Crystal, Space group, System, Functional, Remark, Result
cubic yttrium oxide, -, "aluminum atom occupying an yttrium lattice site (Al_Y), charge -1, spin 1/2, on the Y site with 6 O at a mean 2.28 Å, about C1 symmetry, nucleus: O with 4 Y at 2.22 to 2.31 Å, 4.2 Å from the atom with the most spin", r²SCAN on HSE06 geometries, -, CQ(¹⁷O) -1.03 MHz; spin-up minus spin-down electron count in the atom's Voronoi cell 0.066 electrons
W(100) without adsorbates, -, "one impact of a neutral 25 eV He atom, incident along the normal, on a line that passes 0.90 Å from W at the top and 1.31 Å from W 1.5 Å below the top, slab at 0 K", r²SCAN+rVV10 on r²SCAN geometries, "not checked against measurements; one trajectory, not a mean", "permanent energy change from the He impact (relaxed slab with the He and any ejected species at rest, vs. untouched slab and free projectile) 6.20 eV"
monoclinic hafnium oxide, #14, "magnesium-copper pair (Mg_Hf–Cu_i), charge 0, spin 1/2, about C1 symmetry, nucleus: O with 1 Cu at 1.93 Å and 3 Hf at 2.12 to 2.19 Å, 1.93 Å from the atom with the most spin", DD-PBE0 on HSE06 geometries, -, a_iso(¹⁷O) -29.8 MHz; ¹⁷O dipolar hyperfine coupling T (A∥ = a_iso + 2T) -14.9 MHz; CQ(¹⁷O) -2.71 MHz; spin-up minus spin-down electron count in the atom's Voronoi cell 0.080 electrons
layered hexagonal (held flat) GaN with In on 8.33% of the cation sites, -, "clamped to the wurtzite phase's (0001) plane at -2% biaxial strain, one quasi-random Ga44In4N48 cell", r²SCAN, not checked against measurements, unit-cell dimension a 3.150 Å; c 5.719 Å
the reaction CH3CH(CH3)NCCH3* → CH3CH(CH2)NCCH3* + H* on Co/Si-terminated CoSi2(110), -, -, r²SCAN+rVV10//rev-vdW-DF2, not checked against measurements, "energy change of the surface reaction, each species adsorbed on its own 0.10 eV"
interstitial O near the a-SiO2/a-InGaZnO4 interface, -, "1.8 Å into the amorphous SiO2 from interface 1, bonded to 2 Si at charge +2, bonded to 2 Si at charge -2, Fermi level at the VBM of amorphous InGaZnO4, against O2 molecules", r²SCAN, one site in one model; includes a wider rearrangement of the stack; the defect moves or rebonds away from this site; not converged with the cell's size; not checked against measurements, E^f (q = +1) 1.62 eV
the reaction Ru(C6H6)(tmm)* → Ru(C6H6)* + tmm* on Ru(0001) precovered with 7.5 CO per nm², -, "1.59 nm² cell, tmm: trimethylenemethane", RPBE//rev-vdW-DF2, "the path may rise further; only an estimate, as no saddle converged; the reactant is unbound in this method, so this means little", reaction barrier measured from the adsorbed reactant 5.09 eV
amorphous ternary oxide containing indium and zinc in a mole ratio of 1 to 2, -, "O atom (bonded to 2 In and 3 Zn; 3.29 Å from the defect) at interstitial H (charge -1; as H on metal; nearest metals In at 1.9 Å, In at 2.0 Å, Zn at 2.8 Å, In at 2.9 Å and Zn at 3.1 Å)", r²SCAN, "not checked against measurements; a learned potential made the glass; usually not the lowest form at this charge; without the cell's charged background, about 0.2 eV higher per unit of positive charge; with the core hole its sign may differ", initial-state contribution to the O 1s binding energy shift from the average over O atoms in the defect-free film -0.28 eV; initial-state ΔBE(O 1s) vs. the same atom without the defect -0.31 eV
HfC (hafnium carbide), #225, "vacancy-mediated calcium diffusion, on Hf's site, paired with a vacancy of Hf", r²SCAN, not checked against measurements; an upper bound; a lower path may be missing; activation energies built on it missed their lab check, "migration barrier in all three dimensions 5.24 eV; highest transition-state energy among the impurity hops, referenced to the ground-state impurity–vacancy complex 4.31 eV"
uncovered (110) face of molybdenum, -, "Cl atom (in Cl3OW; bonded to W) of reacted WOCl4 (split into Cl3OW (on Mo) and Cl (on Mo)), coverage 0.89 per nm²", RPBE ΔSCF on r²SCAN+rVV10 geometries, "its lab check passed, but had no case like this; other products may be lower", "binding energy of the Cl 2p3/2 photoemission line (zero at the Fermi level, calibrated using one measured line) 198.60 eV"
gaseous Mg(iPr)Cl, -, name: chloro(isopropyl)magnesium, binary-encounter-Bethe (BEB) theory on G0W0 levels//ωB97X-D3(BJ), not checked against measurements, Maxwellian electron-impact ionization rate coefficient at Te = 2 eV 4.9e-16 m³/s; Maxwellian electron-impact ionization rate coefficient at Te = 3 eV 3.8e-15 m³/s; Maxwellian electron-impact ionization rate coefficient at Te = 5 eV 2.4e-14 m³/s; Maxwellian electron-impact ionization rate coefficient at Te = 10 eV 1.2e-13 m³/s
diamond cubic silicon, #227, "platinum-lithium pair (Pt_Si–Li_i), charge 0, spin 1/2, about C1 symmetry, nucleus: Si with 1 Pt at 2.35 Å, 3 Si at 2.35 to 2.39 Å and 1 Li at 2.66 Å, 2.35 Å from the atom with the most spin", HSE, the ground state is unsure; the isotropic part lacks core polarization, ²⁹Si HFC Axx (principal value of smallest magnitude) -54.9 MHz; ²⁹Si principal hyperfine coupling constant (intermediate in magnitude) -56.3 MHz; silicon-29 hyperfine interaction along the principal axis of strongest coupling -100 MHz
polar orthorhombic (Pca21) Hf0.5Zr0.5O2 with Ba on 3.12% of the cation sites and compensating vacancies on 1.56% of the O sites, -, "clamped to the polar phase's (001) plane at 0% biaxial strain, in its own lowest orientation, one quasi-random Zr16Hf15BaO63 cell", r²SCAN+rVV10, -, volume per cation 33.83 Å^3; average biaxial film stress σf (compressive negative) 0.1 GPa
outward H diffusion step at the TiSi(210) surface terminated by Si and Ti, -, "axes b < c < a, the most weakly bound atom of an adsorbed layer of 10.3 H atoms/nm² (10 per cell), with the others left on the surface, from its most stable site 2.15 to 4.3 Å deep to that up to 2.15 Å deep", BEEF-vdW on rescaled rev-vdW-DF2 geometries, not checked against measurements; the saddle leads to a state with another adatom moved, overall activation barrier Ea (not ZPE-corrected) 0.74 eV
planar-constrained hexagonal h-GaN with 33.3% of the cations replaced by Lu, -, "clamped to the wurtzite phase's (0001) plane at -1% biaxial strain, one quasi-random Ga32Lu16N48 cell", r²SCAN+rVV10, not checked against measurements, unit-cell dimension a 3.324 Å; c 5.146 Å
Ni2Al3, #164, "interstitial phosphorus diffusion, at rest P takes a site of Al and pushes that atom out, in the fastest direction, within the (001) plane, under 1 bar of P2, as if the solution stayed dilute and no compound formed", PBEsol + harmonic transition-state theory on rescaled r²SCAN geometries and vibrations, "not checked against measurements; one saddle of the network is mostly a move of host atoms, with an assumed prefactor", common logarithm of the permeability coefficient in atoms per metre per second at 800 °C 16.2
hexagonal La2O3, P-3m1, "Y on La's site, charge -1, spin 1/2, about Cs symmetry, nucleus: La with 7 O at 2.30 to 2.76 Å, 6.74 Å from the atom with the most spin", PBEsol on HSE06 geometries, "hardly checked against measurements for such a metal; the defect's images may have set the spin's place; the orbital term is left out, and may be large; the isotropic part lacks core polarization", isotropic hyperfine constant a_iso of ¹³⁹La 17.2 MHz; anisotropic ¹³⁹La hyperfine coupling constant b (A∥ = a + 2b) 0.28 MHz
clean Re(0001) single-crystal surface, -, "ordered monolayer of the phosphonic acid C6H7O3P (R-PO(OH)2 → RPO3H* + ½ H2, R = phenyl), 5.08 molecules per nm², 2 per cell", rev-vdW-DF2, not checked against measurements, "average reaction energy per adsorbate (uncoated surface and gas as reference, negative = favourable) -2.74 eV; SAM formation energy per area vs the unfunctionalized surface and gas-phase precursor (favorable when negative) -13.9 eV/nm²; substrate work function before coating 5.28 eV"
CH3OH* → CH2OH* + H* on Cp-precovered Rh(111) (1.9 Cp/nm²), -, 1.57 nm² cell, r²SCAN+rVV10//rev-vdW-DF2, the same calculation in rev-vdW-DF2 missed its lab check on clean surfaces' barriers; any barrier to entering the layer is left out; the slab's lower magnetic state isn't used, transition-state energy referenced to the vapour-phase reactant -0.02 eV
amorphous oxide with a metal composition of In:Ga:Zn = 3:1:1, -, "O atom (bonded to 1 In, 1 Ga and 1 Zn; to 2 In, 1 Ga and 1 Zn without the defect; 3.37 Å from the defect) at an O vacancy holding two H (charge 0; as two H on metals; the missing O was bonded to 4 In; nearest metals In at 2.1 Å, In at 2.2 Å, In at 2.4 Å, In at 2.6 Å and In at 3.8 Å)", HSE06 on r²SCAN geometries, such values missed their lab check; a learned potential made the glass; the structure isn't a minimum in HSE06, ¹⁷O C_Q 4.64 MHz
In/Y co-doped rocksalt AlN with 16.7% In and 16.7% Y on the cation sites, -, "stress-free, one quasi-random Al32In8Y8N48 cell", r²SCAN+rVV10, -, average effective coordination number of Al 5.2; mean bond distance of Al to its bonded neighbours 2.048 Å; average effective coordination number of Y 5.8; mean bond distance of Y to its bonded neighbours 2.309 Å; average effective coordination number of In 5.5; mean bond distance of In to its bonded neighbours 2.239 Å
the reaction NiI* → Ni* + I* on Ni/Si-terminated NiSi(010) (axes b < a < c), -, -, optB88-vdW//rev-vdW-DF2, this method puts whole depositions too far uphill, "energy change of the surface reaction, each species adsorbed on its own 0.17 eV"
α-gallium nitride, -, "germanium-manganese pair (Ge_Ga–Mn_Ga), charge +1, spin 2, about C1 symmetry", r²SCAN on HSE06 geometries, -, combined contribution of all gallium atoms to the net spin magnetisation 0.11 electrons; combined contribution of all germanium atoms to the net spin magnetisation 0.01 electrons; combined contribution of all manganese atoms to the net spin magnetisation 3.73 electrons; combined contribution of all nitrogen atoms to the net spin magnetisation 0.15 electrons
β-ZrF4(100) with one added ZrF4 unit, -, "reaction Zr* + 4 F* + SiH4(g) → ZrHF3(g) + SiH3F(g) at the added Zr atom (originally bonded to 6 F), 1.54 nm² cell", r²SCAN+rVV10, this method missed its lab check on which materials etch, overall reaction energy per atom removed 3.13 eV
"antipolar o-Hf0.5Zr0.5O2 (001) film (Pbca, freestanding, 6 cation layers thick)", -, "indexed on a 10.0 × 5.2 × 5.1 Å cell, Hf and Zr in alternate planes, bare, doped with 1 Ge for Hf per 53 Å² cell, dopants in the outermost cation layer", one-shot HSE06 on r²SCAN+rVV10 orbitals and geometries, not checked against measurements, Ge solution energy with rutile GeO2 as reactant and monoclinic HfO2 as product -0.448 eV per Ge
"In-doped AlN (P63mc, 2.78% of Al sites substituted, 1.3×10²¹ cm⁻³)", -, "periodic array of neutral dopants, at the undoped r2SCAN lattice, no spin-orbit coupling", r²SCAN, not checked against measurements, free carriers per dopant in the host bands 0.00
interstitial O near the a-Al2O3/a-In3GaZn2O8 interface, -, "2.7 Å into the amorphous In3GaZn2O8 from interface 1, bonded to 1 In + 1 O + 1 Zn at charge +1, bonded to 2 Ga + 1 In at charge -2", r²SCAN, one site in one model; shallow levels aren't counted; the defect moves or rebonds away from this site; its depth differs with its charge, stable charge state at the a-In3GaZn2O8 VBM 1 e; stable charge state with the Fermi level at the conduction band minimum of a-In3GaZn2O8 -2 e
amorphous GeSe2 network, -, "one triplet O2 molecule, at one cell's bottleneck, centred 2.12 Å from the nearest atom of the undisturbed glass, closest contact O to Se 2.76 Å", PBE0-D3(BJ) on r²SCAN+rVV10 geometries, "not checked against measurements; a learned potential made the glass; the search can miss sites where the gas takes an electron or reacts; the top is approximate, as no saddle converged", "permeation activation energy EP (maximum along the most favorable pathway through the glass, measured from the free gas) 0.77 eV; activation energy for diffusion, from the most stable site to the top of the easiest path through the glass 0.88 eV"
gas-phase protolytic ligand exchange between TaI5 and HN(CH3)2 forming Ta(N(CH3)2)I4 and HI, -, -, transition-state theory with Eckart tunneling on PW6B95-D3(BJ)//ωB97X-D3(BJ), "the same calculation in ωB97M-V missed its lab check on rates; part of the path wasn't followed, so the barrier may be higher", log₁₀ of the second-order rate constant (cm³ molecule⁻¹ s⁻¹) in the infinite-pressure limit at 100 °C -18.4; log₁₀ of the second-order rate constant (cm³ molecule⁻¹ s⁻¹) in the infinite-pressure limit at 200 °C -17.8; log₁₀ of the second-order rate constant (cm³ molecule⁻¹ s⁻¹) in the infinite-pressure limit at 300 °C -17.3; log₁₀ of the second-order rate constant (cm³ molecule⁻¹ s⁻¹) in the infinite-pressure limit at 400 °C -17.0
I41/amd TiO2 (anatase) as a freestanding (101) slab 6 cation layers thick, -, "2×1 cell, bare, doped with 2 Sm for Ti and 1 O vacancy per 39 Å² cell, dopants in the outermost cation layer", r²SCAN on r²SCAN+rVV10 geometries, the same calculation in r2SCAN+rVV10 missed its lab check, "E_seg (vs. film center, < 0 favorable) -0.317 eV per Sm"
antipolar orthorhombic (Pbca) Hf0.5Zr0.5O2 with Sr on 3.12% of the cation sites and compensating vacancies on 1.56% of the O sites, -, "clamped to the polar phase's (111) plane at +2% biaxial strain, in its own lowest orientation, one quasi-random Zr16Hf15SrO63 cell", LDA, not checked against measurements, "shortest pseudocubic lattice parameter 5.035 Å; pseudocubic lattice parameter bpc, with apc ≤ bpc ≤ cpc 5.079 Å; longest pseudocubic lattice parameter 5.250 Å"
interfacial Cr at coincident Ru(0001)/3C-SiC(111) (Si-terminated), -, "one solute atom per 0.76 nm², matched at 4:3 surface cells, rotated by 30°, SiC strained by 1.4% and 1.4%", RPBE, "not checked against measurements; an idealized interface, with no sites tried inside the SiC", energy change on moving the solute from a substitutional site in bulk Ru to the most stable segregation site -0.14 eV